Computed values

Task: estimate the MACE-MPA-0+D3(BJ) (machine-learned potential) result for monoclinic ZrSe2Br2 (C2/m) (remark: without LO-TO splitting).
Answer: highest optical phonon frequency at Γ 274 cm^-1

Q: What does r²SCAN give for trigonal Mg2STe (P3m1)?
A: The frequency of the lowest Γ-point optical mode (negative values denote imaginary frequencies) is 66.79 cm^-1, the average lattice thermal conductivity at 300 K is 11.71 W m⁻¹ K⁻¹, the lattice thermal conductivity perpendicular to the c axis at 300 K is 12.81 W m⁻¹ K⁻¹, the c-axis lattice thermal conductivity at 300 K is 9.490 W m⁻¹ K⁻¹ and the isotopically pure lattice thermal conductivity κ_pure at 300 K, averaged over x, y and z is 12.40 W m⁻¹ K⁻¹.

Task: estimate the r²SCAN result for tetragonal AgSbSn2 (P4/mmm).
Answer: mean atomic volume 25 Å³/atom

Task: estimate the PBEsol result for rhombohedral Mg4SeTe3 (R3m) (-2.4% (0001) biaxial strain).
Answer: ε(0) 8

Task: estimate the revTPSS result for Nb3Ru (Pm-3n) (remark: doubtful).
Answer: average DOS within approximately ±0.4 eV of the Fermi level 0.725 states/eV per atom

Q: What does LDA give for cubic V6PtIn (Pm-3)?
A: The mean atomic volume is 14 Å³/atom.

Task: estimate the r²SCAN result for tetragonal Mg4GeS5 (I4).
Answer: mean atomic volume 18 Å³/atom

Task: estimate the PBEsol result for Sc2CrAuC (P4/mmm) (at 4 GPa).
Answer: average DOS within approximately ±0.2 eV of the Fermi level 0.639 states/eV per atom and spin polarization near E_F -2.25 %

Task: estimate the PET-OMAD-S (machine-learned potential) result for cubic NaAgLiRhH6 (F-43m).
Answer: enthalpy of formation -0.2 eV/atom

Q: What does TM give for Fe2Co3Si (P-3m1)?
A: The mean atomic volume is 11 Å³/atom.

Q: What does N12 give for triclinic Pt10SiGe (P-1) (remark: doubtful: it relaxed to a cell whose proportions differ from the given one's by over 8%)?
A: The mean atomic volume is 15 Å³/atom.

Task: estimate the r²SCAN result for tetragonal AuPt2Zn (I-4m2) (remark: doubtful: differences from other cells or methods may come from unequal k-meshes, smearings or other settings).
Answer: frequency of the lowest Γ-point optical mode (negative values denote imaginary frequencies) 86.52 cm^-1

Task: estimate the PBEsol result for cubic perovskite BaFeO3 (under 6 GPa pressure).
Answer: average DOS within approximately ±0.2 eV of the Fermi level 0.225 states/eV per atom, spin polarization near E_F -26.04 % and maximum local spin moment 2.712 Bohr magnetons

Q: What does mBJ give for Zn2Sn2As3Sb (C2) (-0.8% biaxial strain in the (001) plane)?
A: The computed minimum direct energy gap is 0.525 eV.

Task: estimate the r²SCAN result for monoclinic CaO2 (C2/c) (-4.5% (001) biaxial strain).
Answer: frequency of the lowest Γ-point optical mode (negative values denote imaginary frequencies) 178.5 cm^-1, average lattice thermal conductivity at 300 K 18.60 W m⁻¹ K⁻¹ and isotopically pure lattice thermal conductivity κ_pure at 300 K, averaged over x, y and z 18.87 W m⁻¹ K⁻¹

Task: estimate the LDA result for tetragonal BaLaO2Cl (P4mm).
Answer: computed band gap E_g 3.1 eV

Task: estimate the r²SCAN result for rhombohedral CaPbTe2 (R-3m).
Answer: hole conductivity effective mass (directional harmonic mean) 0.283 m_e

Q: What does r2SCAN+D3(BJ)-ATM give for Ba2Mg2SeS3 (Pmm2) (+2% uniaxial strain along [001])?
A: The strain-induced change in total energy is 2.584 meV atom⁻¹ and the uniaxial stress (tension positive) is 1.575 GPa.

Q: What does PBEsol give for HfNb2WO10 (P4mm) (remark: doubtful)?
A: The hole conductivity effective mass (directional harmonic mean) is 0.595 m_e.

Q: What does HSE06 give for SiSn (P-6m2) (at 1.5 GPa)?
A: The relative change in volume ΔV/V_0 is -2.191 %.

Task: estimate the HSE06 result for tetragonal Ir3PtAl4 (P4/mmm).
Answer: average DOS within approximately ±0.2 eV of the Fermi level 0.134 states/eV per atom

Task: estimate the PBEsol result for tetragonal Cd6SeTe5 (P-4m2).
Answer: mass per unit volume 5.817 g/cm3, average nearest-neighbor distance 2.771 Å, a-axis lattice constant 4.553 Å, c 19.16 Å and avg. NN distance at the Cd site (4 neighbors) 2.782 Å

Q: What does HSE03 give for Sr2Pd2Ag (Immm) (+1.5% shear strain between [010] and [100])?
A: The computed band gap E_g is 0.0 eV.

Task: estimate the r²SCAN result for trigonal LaAu2AgGa2 (P-3m1).
Answer: resistivity ρ at 300 K 37 uOhm cm

Q: What does MACE-MPA-0 (machine-learned potential) give for tetragonal Li5AgIn2Al4Se12 (I-4)?
A: The C44 is 25.47 GPa, the highest Γ-point phonon frequency of the simulation cell is 359.8 cm^-1, the energy relative to the composition-weighted average of Ag3InAl2Se6 and Li3InAl2Se6 in their I-4 forms is 3.110 meV atom⁻¹, the Poisson's ratio (Voigt–Reuss–Hill average) is 0.290, the polycrystalline longitudinal sound velocity is 3.841 km/s and the v_t (polycrystal) is 2.090 km/s.

Task: estimate the AM05+SOC result for tetragonal HfTiCu (I4mm).
Answer: average DOS within approximately ±0.2 eV of the Fermi level 0.615 states/eV per atom and mean Fermi speed 3.181 10⁵ m/s

Q: What does r²SCAN give for tetragonal AgHg2InS4 (I-42m) ([001] axis strained uniaxially by +3%)?
A: The average transverse strain is -1.293 %.

Q: What does WC give for tetragonal MgScNS (P4/mmm)?
A: The hole conductivity effective mass (directional harmonic mean) is 0.325 m_e.

Task: estimate the PBEsol result for Sr3ZnO4 (Cmmm).
Answer: computed band gap E_g 2.0 eV

Task: estimate the HSE06 result for rhombohedral Ge3C (R-3m) (+0.8% (0001) biaxial strain).
Answer: mean atomic volume 17 Å³/atom

Q: What does PET-OMat-S (machine-learned potential) give for tetragonal Nb3Cu2 (I4/mmm)?
A: The mean atomic volume is 16 Å³/atom.

Q: What does r²SCAN give for monoclinic Sr3Al2As4 (C2/c) (-0.75% (100) biaxial strain)?
A: The strain-induced change in total energy is 0.997 meV atom⁻¹ and the average in-plane stress (tensile positive) is -0.806 GPa.